Computed values

Calculations on the (01-12) surface of SrZnO2 in P3121 with DFT (r2SCAN) yield an IP of 4.90 eV.
Calculations on the (101) surface of AgCd2GaO4 in I-42m with DFT (r2SCAN) yield an IP of 5.81 eV.
With DFT (r2SCAN), we obtain for the (11-20) surface of Hg5Te4S in R3m an IP of 5.18 eV.
Calculations on CuGd3O6(1-10) in P-1, triclinic with r2SCAN+U+rVV10 yield an IP of 5.95 eV.
With DFT (r2SCAN), we obtain for alpha-Bi2Mg3(0001) an IP of 4.01 eV.
With r2SCAN+rVV10, we obtain for chalcopyrite AsGa2P(110) an IP of 5.36 eV.
With DFT (r2SCAN), we obtain for As2Zn(100) in P21/c, monoclinic an IP of 4.56 eV.
With r2SCAN+rVV10, we obtain for half-Heusler RhSbTi(110) in F-43m, cubic an IP of 4.40 eV.
With DFT (r2SCAN), we obtain for AlNO2Zn2(100) in Cmc21, orthorhombic an IP of 5.79 eV.
Calculations on CaO4Sr(10-1) in C2/m, monoclinic with DFT (r2SCAN) yield an IP of 5.32 eV.
Calculations on I2S2V(001) in P-1, triclinic with r2SCAN+D4 yield an IP of 5.87 eV.
With DFT (r2SCAN), we obtain for AsInTe3(001) in P21/m, monoclinic an IP of 5.32 eV.
Calculations on Cd4HgS5(11-20) in R3m, rhombohedral with r2SCAN+rVV10 yield an IP of 6.08 eV.
With r2SCAN+rVV10, we obtain for O9Te2V2(010) in Fdd2, orthorhombic an IP of 8.70 eV.
With DFT (r2SCAN), we obtain for Hf5O36Sr24Zr(11-20) in P-3, trigonal an IP of 4.08 eV.
Calculations on Ba2O7SrTi2(001) in I4/mmm, tetragonal with r2SCAN+rVV10 yield an IP of 3.41 eV.
With r2SCAN+U, we obtain for the (101) surface of Zn3Mo2O9 in P21/m an IP of 6.89 eV.
Calculations on the (0001) surface of 2H-MoTe2 in P63/mmc with DFT (r2SCAN) yield an IP of 5.03 eV. As measured, it has an ionisation energy of 4.9 eV ((0001) face, photoemission).
With DFT (r2SCAN), we obtain for O9Sb3Y(10-2) in P21/m, monoclinic an IP of 6.72 eV.
With DFT (r2SCAN), we obtain for the (110) surface of cubic BAs in F-43m an IP of 5.28 eV.
Calculations on the (11-24) surface of KCuTe in P63/mmc with DFT (r2SCAN) yield an IP of 3.65 eV.
With r2SCAN+rVV10, we obtain for LiNSn(10-10) in P63mc, hexagonal an IP of 4.00 eV.
Calculations on Hf3N4(001) in Cmcm, orthorhombic with DFT (r2SCAN) yield an IP of 5.57 eV.
Calculations on CaSe3(100) in P-421m, tetragonal with DFT (r2SCAN) yield an IP of 5.80 eV.